Calculated properties

Crystal & Functional & Length of the breaking C-C bond at the TS [Å] & Transition-state imaginary-mode wavenumber with immobile slab atoms, sign dropped [cm^-1] & net Bader charge of the adsorbate at the transition state [e] & ZPVE correction to the forward barrier height [eV] \\
\hline
conversion of adsorbed cyclic CCHCHCHCH into adsorbed CHCHCHCCH on NiAl(100) with Al termination & rev-vdW-DF2 & 2.27 & 488 & -2.25 & -0.11 \\